## orthorhombic Sc2BiTe (Pbcm, No. 57)
the Boltzmann equation for a metal (r²SCAN, scaled by Ziman's formula, with PBEsol's spin-orbit correction) results
ρph(77 K) from Ziman's formula (r2SCAN, with any SOC correction): 4.45 uOhm cm

## ZnInAlTe4 (I-4), temperature: 300, mass of: Al, mass: 114.8
Boltzmann equation in r²SCAN, with Al's mass set to 114.8 results
coherence fraction κC/(κP + κC) at 300 K from r2SCAN BTE calculations with one element's mass modified: 1.02 %
4-phonon to total scattering rate ratio τ_4ph⁻¹/τ_tot⁻¹ for heat-carrying modes with one element's mass rescaled (phonon BTE, r2SCAN, 300 K): 9.4 %
Λ50 at 300 K (phonon BTE, r2SCAN, mass of one element changed): 96.6 nm
lattice thermal conductivity along the a axis at 300 K from the Boltzmann transport equation in r2SCAN with the atomic mass of one element changed: 4.08 W/m-K
κL along b at 300 K (r2SCAN, phonon BTE, modified mass for one element): 4.08 W/m-K
κL along c at 300 K (r2SCAN BTE, mass of one atomic species changed): 5.10 W/m-K

## Nb7Rh (R-3m)
DFT (r2SCAN) results
volume: 17 Å³ per atom

## orthorhombic Mg2GaPN4 (Pmn2_1, No. 31)
Boltzmann equation in r²SCAN results
off-diagonal share of the lattice thermal conductivity at 300 K from r2SCAN Boltzmann transport: 0.49 %
anisotropy factor κ_lat(max)/κ_lat(min) at T = 300 K from the BTE with the r2SCAN meta-GGA: 1.52
worst-direction phonon thermal conductivity kph at 300 K (Boltzmann transport, r2SCAN): 33.07 W/m-K
mean relative phonon linewidth at 300 K (BTE, r2SCAN): 0.56 %
orientation-averaged phonon thermal conductivity at 300 K from r²SCAN Boltzmann transport calculations: 43.41 W/m-K